When a shorted FeCAP made of (001)-oriented Pca21 HfO2 and Ta(110) electrodes (8 cation layers thick, bcc Ta strained to match the film, single domain with abrupt interfaces, polarization relative to cubic fluorite) is calculated with RPBE on r2SCAN+rVV10 geometries (remark: not checked against measurements), the out-of-plane electric field in the film (negative when opposite to the polarization) is 2.7 MV/cm.
When the reaction MoOBr* → MoBr* + O* on Si-terminated tetragonal MoSi2(112) is calculated with rev-vdW-DF2 (remark: this method missed its lab check), the intrinsic activation energy of the surface step, from the adsorbed reactant is 1.01 eV.
When oxygen vacancy near the a-Al2O3/a-InGaZn4O7 interface (mixed In/Zn coordination (1 In, 3 Zn), 3.7 Å inside a-InGaZn4O7 from interface 1) is calculated with TASK (remark: one site in one model; a metastable level in HSE06; not converged with the cell's size; a lower structure may be missing; the same calculation in HSE06 missed its lab check), the thermodynamic transition level ε(+2/+1) relative to the valence band maximum of amorphous InGaZn4O7 is 1.23 eV.
We ran PBEsol on Li/Ti co-substituted wurtzite GaN with cation-site fractions of 4.17% Li and 8.33% Ti (zero stress, one Ga42Ti4Li2N48 special quasirandom structure (SQS)) (remark: not checked against measurements) and found that its squared thickness-mode coupling factor k_t² is 1.7 %.
We ran r2SCAN+rVV10 on the reaction CH3(g) + H* → CH4(g) (abstraction by a radical) at a surface Ga atom on hydrogen-covered GaN(0001) (θ(H) = 3/4, in-plane cell area 1.05 nm²) and found that its net charge of the reacting Ga atom from Bader analysis of the transition state is 1.48 e, its net charge of the reacting H atom from Bader analysis of the transition state is -0.16 e and its net charge of the reacting C atom from Bader analysis of the transition state is -0.37 e.
When the reaction [C2H5O]* + Mo(CO)6 → [C2H5O]Mo(CO)5* + CO at a full inhibitor layer of ethanol (bound by EtOH → C2H5O* + ½ H2; 5.9 per nm²) on clean Mo(110) (surface cell area 1.54 nm², p = 10 Pa) is calculated with transition-state theory on r2SCAN+rVV10 (remark: not checked against measurements; from a constrained structure, not a true saddle; the top may be a constrained point on the way into the layer; with estimated vibrations), the kB T² d ln k/dT for the reaction from the adsorbed state at 250 °C is 1.59 eV, the base-10 logarithm of the Arrhenius A factor for reaction from the adsorbed precursor state in s⁻¹ at 250 °C is 9.4, the log10 of the first-order rate constant for reaction of the adsorbed species, in s⁻¹, at 250 °C is -6.0, the common logarithm of the rate coefficient for the reverse process (per second) at 250 °C is -10.5 and the log10 of the reaction probability per surface collision at 250 °C is -19.8.
When migration of the Au_Cu–V_Cu pair in fcc Cu (path: the lowest for long-range travel) is calculated with PBEsol (remark: a rival form or path lies close; this method missed its lab check), the ΔVm (> 0 if the migration barrier rises under compression) is 0.9 Å^3, the strain derivative of the migration barrier for biaxial strain in the (111) plane (tensile positive), minimum over orientations is -35 meV/%, the maximum ∂Em/∂ε_biax over orientations, (111) plane, tensile strain positive is 12 meV/%, the minimum strain derivative of the migration barrier over orientations, uniaxial stress along [100] (tensile strain positive) is -66 meV/% and the highest change in migration barrier per unit tensile strain over all orientations, uniaxial stress along [100] is 30 meV/%.
We ran a collision-limit estimate on r2SCAN-D4//PBE0-D3(BJ) on the gas-phase reaction SiF3 → SiF2 + F (remark: not checked against measurements) and found that its log10(k∞,max/s⁻¹) at 200 °C is -34.4, its log10(k∞,max/s⁻¹) at 300 °C is -25.5 and its log10(k∞,max/s⁻¹) at 400 °C is -19.2.
We ran ωB97M(2)//PBE0-D3(BJ) on the gas-phase reaction TeMe(tBu) → TeMe + tBu (remark: spin-orbit coupling is treated only roughly) and found that its DH_298 (bond dissociation enthalpy) is 207.2 kJ/mol.
When gaseous Zn(GeH3)Cl (name: chloro(germyl)zinc) is calculated with ωB97M-V//ωB97X-D3(BJ), the E(cation//cation) − E(cation//neutral) is -0.62 eV.
We ran LAK on r2SCAN geometries on a Ga atom (bonded to 4 O; 1.63 Å from the defect) at an O vacancy (charge 0; the missing O was bonded to 2 Ga and 1 Zn; nearest metals Ga at 1.6 Å, Zn at 1.6 Å, Ga at 1.7 Å, Zn at 3.1 Å and In at 3.3 Å) in amorphous InGaZnO4 (remark: such values missed their lab check; a learned potential made the glass) and found that its ⁷¹Ga quadrupole coupling C_Q (eQV_zz/h) is 7.6 MHz.
When the first transition state in the aqueous cleavage of the Si-F bond of Si(OSiH3)2(OH)-F (a cluster model of fluorinated SiO2) by water (3 further explicit waters, in pure water, associative path; at this point: Si-O forms) is calculated with B3LYP-D4/C-PCM, the internuclear distance of the scissile Si–F bond to the leaving group is 1.655 Å, the magnitude of the unstable-mode frequency is 132 cm⁻¹, the forming Si–O bond distance is 2.369 Å and the bond angle between the attacking and departing groups is 177 deg.